Simulation summary

amorphous InGaZnO4 of low density (5.24 g/cm³), O atom (neighbours Zn at 1.93 Å (which has 4 O), Ga at 1.94 Å (3 O), In at 2.23 Å (5 O), In at 2.27 Å (6 O); 3.09 Å from the defect) at an O vacancy holding one H (charge 0; as H on metal; the missing O was bonded to 2 Ga and 1 Zn; nearest metals Ga at 1.8 Å, Ga at 2.0 Å, Zn at 2.3 Å, In at 3.4 Å and In at 3.9 Å) by HSE06 on r2SCAN geometries (remark: not checked against measurements; a learned potential made the glass; it may ionize in a larger cell; this form is never the stable one in HSE06) → isotropic ¹⁷O hyperfine coupling -47.6 MHz, principal ¹⁷O hyperfine value (smallest in size) -40.7 MHz, principal ¹⁷O hyperfine value (middle in size) -40.8 MHz, principal ¹⁷O hyperfine value (largest in size) -61.2 MHz
amorphous indium gallium zinc oxide with an atomic ratio of In:Ga:Zn = 1:3:6, O atom (neighbours Ga at 1.82 Å (which has 4 O), Zn at 1.92 Å (2 O), In at 2.07 Å (5 O); 3.2 Å from the defect) at an O vacancy (charge +1; the missing O was bonded to 1 Ga and 3 Zn; nearest metals Zn at 1.7 Å, Zn at 1.7 Å, Zn at 2.5 Å, Ga at 2.8 Å and Zn at 3.1 Å) by DFT (r2SCAN) (remark: not checked against measurements; a learned potential made the glass; this form is never the stable one in HSE06) → isotropic ¹⁷O hyperfine coupling -48.5 MHz, principal ¹⁷O hyperfine value (smallest in size) -40.7 MHz, principal ¹⁷O hyperfine value (middle in size) -41.1 MHz, principal ¹⁷O hyperfine value (largest in size) -63.8 MHz
amorphous indium zinc oxide with an atomic In:Zn ratio of 1:5, O atom (neighbours Zn at 1.97 Å (which has 3 O), Zn at 1.97 Å (4 O), Zn at 2.11 Å (4 O), In at 2.15 Å (5 O); 3.37 Å from the defect) at an O vacancy (charge +1; the missing O was bonded to 1 In and 3 Zn; nearest metals Zn at 1.7 Å, Zn at 2.3 Å, Zn at 2.4 Å, In at 2.6 Å and Zn at 3.3 Å) by LAK on r2SCAN geometries (remark: not checked against measurements; a learned potential made the glass; this form is never the stable one in HSE06) → isotropic ¹⁷O hyperfine coupling -51.9 MHz, principal ¹⁷O hyperfine value (smallest in size) -39.0 MHz, principal ¹⁷O hyperfine value (middle in size) -39.4 MHz, principal ¹⁷O hyperfine value (largest in size) -77.1 MHz
amorphous In-Ga-Zn oxide (In:Ga:Zn = 1:1:2), O atom (neighbours Zn at 1.94 Å (which has 5 O), Zn at 1.99 Å (4 O), Ga at 2.11 Å (6 O), In at 2.15 Å (5 O); 2.35 Å from the defect) with the most spin in its sphere at interstitial H (charge 0; as H on metal; nearest metals Zn at 1.7 Å, Zn at 1.7 Å, Ga at 2.7 Å, Zn at 3.1 Å and In at 3.2 Å) by HSE06 on r2SCAN geometries (remark: a learned potential made the glass; the structure isn't a minimum in HSE06; this form is never the stable one in HSE06) → isotropic ¹⁷O hyperfine coupling -41.0 MHz, principal ¹⁷O hyperfine value (smallest in size) -5.0 MHz, principal ¹⁷O hyperfine value (middle in size) -6.0 MHz, principal ¹⁷O hyperfine value (largest in size) -112 MHz
amorphous indium zinc oxide with an atomic In:Zn ratio of 1:1, O atom (neighbours In at 2.07 Å (which has 4 O), Zn at 2.10 Å (5 O), In at 2.12 Å (5 O), In at 2.16 Å (5 O); 2.83 Å from the defect) with the most spin in its sphere at an O vacancy (charge +1; the missing O was bonded to 3 In; nearest metals In at 2.2 Å, In at 2.2 Å, In at 2.4 Å, Zn at 3.2 Å and Zn at 3.4 Å) by HSE06 on r2SCAN geometries (remark: not checked against measurements; a learned potential made the glass; it may ionize in a larger cell; this form is never the stable one in HSE06) → isotropic ¹⁷O hyperfine coupling -95.0 MHz, principal ¹⁷O hyperfine value (smallest in size) -78.0 MHz, principal ¹⁷O hyperfine value (middle in size) -79.0 MHz, principal ¹⁷O hyperfine value (largest in size) -128 MHz
amorphous gallium zinc oxide with an atomic Ga:Zn ratio of 5:1, O atom (neighbours Ga at 1.86 Å (which has 3 O), Ga at 1.88 Å (4 O), Zn at 1.97 Å (4 O); 2.98 Å from the defect) at an O vacancy (charge +1; the missing O was bonded to 2 Ga and 1 Zn; nearest metals Ga at 1.5 Å, Zn at 2.3 Å, Ga at 2.4 Å, Ga at 3.0 Å and Zn at 3.5 Å) by DFT (r2SCAN) (remark: not checked against measurements; a learned potential made the glass; this form is never the stable one in HSE06) → isotropic ¹⁷O hyperfine coupling -56.1 MHz, principal ¹⁷O hyperfine value (smallest in size) -47.7 MHz, principal ¹⁷O hyperfine value (middle in size) -48.1 MHz, principal ¹⁷O hyperfine value (largest in size) -72.5 MHz
amorphous indium gallium zinc oxide with an atomic ratio of In:Ga:Zn = 4:2:3, O atom (neighbours Zn at 2.00 Å (which has 4 O), Zn at 2.01 Å (4 O), Zn at 2.05 Å (4 O), In at 2.06 Å (4 O); 2.7 Å from the defect) at an O vacancy (charge +1; the missing O was bonded to 3 In; nearest metals In at 2.1 Å, In at 2.1 Å, In at 2.5 Å, Zn at 2.9 Å and In at 3.3 Å) by HSE06 on r2SCAN geometries (remark: not checked against measurements; a learned potential made the glass; it may ionize in a larger cell; this form is never the stable one in HSE06) → isotropic ¹⁷O hyperfine coupling -93.0 MHz, principal ¹⁷O hyperfine value (smallest in size) -78.0 MHz, principal ¹⁷O hyperfine value (middle in size) -79.0 MHz, principal ¹⁷O hyperfine value (largest in size) -123 MHz
amorphous indium gallium oxide with an atomic In:Ga ratio of 1:1, O atom (neighbours Ga at 1.85 Å (which has 4 O), Ga at 1.89 Å (4 O), In at 2.06 Å (4 O); 2.78 Å from the defect) at an O vacancy (charge +1; the missing O was bonded to 2 In and 1 Ga; nearest metals Ga at 2.0 Å, In at 2.1 Å, In at 2.2 Å, Ga at 3.7 Å and In at 3.7 Å) by DFT (r2SCAN) (remark: not checked against measurements; a learned potential made the glass; this form is never the stable one in HSE06) → isotropic ¹⁷O hyperfine coupling -57.0 MHz, principal ¹⁷O hyperfine value (smallest in size) -49.3 MHz, principal ¹⁷O hyperfine value (middle in size) -49.6 MHz, principal ¹⁷O hyperfine value (largest in size) -72.2 MHz
amorphous indium gallium zinc oxide with an atomic ratio of In:Ga:Zn = 1:3:2, O atom (neighbours Ga at 1.84 Å (which has 3 O), Zn at 1.94 Å (4 O), In at 2.07 Å (5 O); 2.95 Å from the defect) at an O vacancy holding one H (charge 0; as H on metal; the missing O was bonded to 3 Ga; nearest metals Ga at 1.8 Å, Ga at 1.8 Å, Ga at 2.0 Å, Ga at 3.5 Å and Zn at 3.5 Å) by DFT (r2SCAN) (remark: not checked against measurements; a learned potential made the glass; it may ionize in a larger cell; this form is never the stable one in HSE06) → isotropic ¹⁷O hyperfine coupling -51.1 MHz, principal ¹⁷O hyperfine value (smallest in size) -42.3 MHz, principal ¹⁷O hyperfine value (middle in size) -42.5 MHz, principal ¹⁷O hyperfine value (largest in size) -68.6 MHz
In2O3 with an amorphous structure, O atom (neighbours In at 2.09 Å (which has 4 O), In at 2.19 Å (5 O), In at 2.37 Å (6 O), In at 2.46 Å (6 O); 2.35 Å from the defect) at an O vacancy (charge +1; the missing O was bonded to 4 In; nearest metals In at 2.0 Å, In at 2.2 Å, In at 2.3 Å, In at 2.7 Å and In at 3.4 Å) by DFT (r2SCAN) (remark: not checked against measurements; a learned potential made the glass; it may ionize in a larger cell; this form is never the stable one in HSE06) → isotropic ¹⁷O hyperfine coupling -35.8 MHz, principal ¹⁷O hyperfine value (smallest in size) -27.3 MHz, principal ¹⁷O hyperfine value (middle in size) -27.4 MHz, principal ¹⁷O hyperfine value (largest in size) -52.6 MHz
amorphous indium gallium zinc oxide with an atomic ratio of In:Ga:Zn = 2:1:1, O atom (neighbours Ga at 1.89 Å (which has 4 O), Ga at 1.91 Å (4 O), In at 2.17 Å (5 O); 3.03 Å from the defect) at an O vacancy (charge +1; the missing O was bonded to 3 In; nearest metals In at 1.8 Å, In at 2.1 Å, In at 2.3 Å, In at 3.1 Å and Ga at 3.3 Å) by DFT (r2SCAN) (remark: not checked against measurements; a learned potential made the glass; it may ionize in a larger cell; this form is never the stable one in HSE06) → isotropic ¹⁷O hyperfine coupling -94.0 MHz, principal ¹⁷O hyperfine value (smallest in size) -85.0 MHz, principal ¹⁷O hyperfine value (middle in size) -85.0 MHz, principal ¹⁷O hyperfine value (largest in size) -112 MHz
amorphous In-Ga-Zn oxide (In:Ga:Zn = 2:1:2), O atom (neighbours Ga at 1.84 Å (which has 4 O), In at 2.07 Å (4 O), In at 2.26 Å (7 O); 2.46 Å from the defect) at an O vacancy (charge +1; the missing O was bonded to 1 In, 1 Ga and 1 Zn; nearest metals Zn at 1.8 Å, In at 1.9 Å, Ga at 2.4 Å, Zn at 3.0 Å and In at 3.3 Å) by LAK on r2SCAN geometries (remark: not checked against measurements; a learned potential made the glass; this form is never the stable one in HSE06) → isotropic ¹⁷O hyperfine coupling -51.2 MHz, principal ¹⁷O hyperfine value (smallest in size) -39.8 MHz, principal ¹⁷O hyperfine value (middle in size) -39.9 MHz, principal ¹⁷O hyperfine value (largest in size) -74.0 MHz
amorphous indium gallium zinc oxide with an atomic ratio of In:Ga:Zn = 5:1:6, O atom (neighbours Zn at 1.95 Å (which has 4 O), In at 2.14 Å (5 O), In at 2.14 Å (4 O); 2.79 Å from the defect) at an O vacancy holding one H (charge 0; as H on metal; the missing O was bonded to 3 In and 1 Zn; nearest metals Zn at 1.9 Å, In at 2.5 Å, Zn at 2.6 Å, In at 2.6 Å and In at 2.8 Å) by HSE06 on r2SCAN geometries (remark: not checked against measurements; a learned potential made the glass; the structure isn't a minimum in HSE06; it may ionize in a larger cell; this form is never the stable one in HSE06) → isotropic ¹⁷O hyperfine coupling -57.1 MHz, principal ¹⁷O hyperfine value (smallest in size) -42.4 MHz, principal ¹⁷O hyperfine value (middle in size) -42.7 MHz, principal ¹⁷O hyperfine value (largest in size) -86.4 MHz
amorphous gallium zinc oxide with an atomic Ga:Zn ratio of 1:1, O atom (neighbours Ga at 1.82 Å (which has 3 O), Ga at 1.85 Å (4 O), Zn at 2.10 Å (4 O); 1.46 Å from the defect) at an O vacancy (charge +1; the missing O was bonded to 3 Ga; nearest metals Ga at 1.8 Å, Ga at 2.0 Å, Ga at 2.1 Å, Zn at 3.3 Å and Zn at 3.6 Å) by LAK on r2SCAN geometries (remark: not checked against measurements; a learned potential made the glass; this form is never the stable one in HSE06) → isotropic ¹⁷O hyperfine coupling -59.8 MHz, principal ¹⁷O hyperfine value (smallest in size) -42.1 MHz, principal ¹⁷O hyperfine value (middle in size) -42.7 MHz, principal ¹⁷O hyperfine value (largest in size) -94.4 MHz
amorphous gallium zinc oxide with an atomic Ga:Zn ratio of 2:1, O atom (neighbours Ga at 1.83 Å (which has 5 O), Ga at 1.83 Å (3 O), Zn at 1.97 Å (3 O); 2.46 Å from the defect) at an O vacancy holding two H (charge +1; as two H on metals; the missing O was bonded to 2 Ga and 1 Zn; nearest metals Zn at 1.8 Å, Ga at 1.9 Å, Ga at 2.2 Å, Ga at 3.0 Å and Ga at 3.3 Å) by DFT (r2SCAN) (remark: a learned potential made the glass; the structure isn't a minimum in HSE06; this form is never the stable one in HSE06) → isotropic ¹⁷O hyperfine coupling -29.0 MHz, principal ¹⁷O hyperfine value (smallest in size) -19.8 MHz, principal ¹⁷O hyperfine value (middle in size) -20.4 MHz, principal ¹⁷O hyperfine value (largest in size) -46.8 MHz
amorphous indium gallium oxide with an atomic In:Ga ratio of 2:1, O atom (neighbours Ga at 1.84 Å (which has 4 O), In at 2.20 Å (5 O), In at 2.54 Å (6 O), In at 2.59 Å (5 O); 2.28 Å from the defect) at an O vacancy (charge +1; the missing O was bonded to 3 In and 1 Ga; nearest metals In at 1.9 Å, In at 2.1 Å, Ga at 2.2 Å, In at 2.7 Å and Ga at 3.3 Å) by DFT (r2SCAN) (remark: not checked against measurements; a learned potential made the glass; this form is never the stable one in HSE06) → isotropic ¹⁷O hyperfine coupling -45.7 MHz, principal ¹⁷O hyperfine value (smallest in size) -35.5 MHz, principal ¹⁷O hyperfine value (middle in size) -35.5 MHz, principal ¹⁷O hyperfine value (largest in size) -66.0 MHz